Calculated properties

Formula; Symmetry; System; Method; Result
TaCu; R-3m; -; EAM (force field); "elastic stiffness constant C11 220.7 GPa; elastic stiffness constant C12 108.3 GPa; elastic stiffness constant C13 48.65 GPa; elastic stiffness constant C33 220.2 GPa; elastic stiffness constant C44 23.11 GPa"
SnS; Fm-3m; constrained to the GeS lattice; MACE-MPA-0 (machine-learned potential); "elastic stiffness constant C11 248.6 GPa; elastic stiffness constant C12 53.82 GPa; elastic stiffness constant C44 -10.67 GPa"
Tl2LiInCl6; P-3m1; -; MACE-MPA-0 (machine-learned potential); "elastic stiffness constant C11 15.07 GPa; elastic stiffness constant C12 10.43 GPa; elastic stiffness constant C13 1.06 GPa; elastic stiffness constant C33 27.65 GPa; elastic stiffness constant C44 -1.00 GPa"
LaAuO₂; R-3m; external pressure of 10 GPa; r2SCAN; "elastic stiffness constant C11 193.7 GPa; elastic stiffness constant C12 107.3 GPa; elastic stiffness constant C13 122.9 GPa; elastic stiffness constant C33 254.1 GPa; elastic stiffness constant C44 -8.12 GPa"